Formula & System & Theory & Sn-Cl internuclear distance for the bond broken in going from reactants to products [Å] & Mayer bond order for the tin–chlorine bond that undergoes cleavage in the reaction & Al-C internuclear distance for the bond broken in going from reactants to products [Å] & Mayer bond order for the aluminum–carbon bond that undergoes cleavage in the reaction & Distance between the Sn and C atoms that become bonded in the reaction [Å] & MBO(Sn–C) for the bond formed during the reaction \\
\hline
the product complex of the gas-phase ligand exchange Sn(CH3)Cl3 + Al(CH3)3 → Sn(CH3)2Cl2 + Al(CH3)2Cl & singlet & ωB97X-D3(BJ) & 2.98 & 0.24 & 4.10 & 0.00 & 2.10 & 1.11 \\